Calculated properties

Calculations on WC-type molybdenum mononitride (P-6m2, hexagonal) with PBE (remark: without LO-TO splitting) yield a highest Γ-point phonon frequency of 479 cm-1. Calculations on ordered PdSi₀.₂₅Ge₀.₇₅ (Pm, monoclinic) (at 10 GPa) with vdW-DF-cx yield a DOS near E_F (about ±0.2 eV) of 0.241 states/eV per atom. Calculations on Ge1 Na2 O4 Pd1 (P-3m1, trigonal) with PET-OMat-S (machine-learned potential) (remark: without LO-TO splitting) yield a highest Γ-point phonon frequency of 502 cm-1. Calculations on Ir1 O4 W1 (Pmmm, orthorhombic) (uniaxial strain ∥ [100]: +0.5%) with PBE yield a DOS near E_F (about ±0.4 eV) of 0.479 states/eV per atom.